Simulation summary

Task: estimate the PET-MAD-S 1.6 (machine-learned potential) result for orthorhombic Al5P2As2Sb (Imm2).
Answer: shear modulus (Hill average) 39.33 GPa, Young's modulus (Hill average) 98.97 GPa, Poisson's ratio (Hill average) 0.258, Vickers hardness (empirical estimate) 5.939 GPa, longitudinal speed of sound in a polycrystal 5.989 km/s and transverse speed of sound in a polycrystal 3.419 km/s

Task: estimate the Stillinger-Weber (force field) result for 8H-ZnS (P63mc) (-1% biaxial strain in the (10-10) plane).
Answer: energy relative to the unstrained cell 1.294 meV/atom and mean in-plane stress, positive in tension -1.100 GPa

Task: estimate the DFT-PBE result for monoclinic Cd5Zn3Se8 (Cm).
Answer: volume 27.3 Å³/atom

Q: What does hybrid DFT (HSE06) give for LaLuV2O8 (I-4m2)?
A: The calculated smallest direct gap is 4.487 eV.